Simulation summary

TASK on r2SCAN geometries run on BN (space group F-43m), intrinsic stacking fault on (111), under 2% compressive biaxial strain in the plane, repeated every 48 Å (remark: not checked against measurements; a shift away from the gap comes only from the repetition) finished: theoretical band gap reduction = -0.006 eV, valence-band offset relative to the perfect crystal (positive when the edge is higher) = 0.035 eV, conduction-band-edge shift with respect to the defect-free crystal, ΔE_CBM = 0.041 eV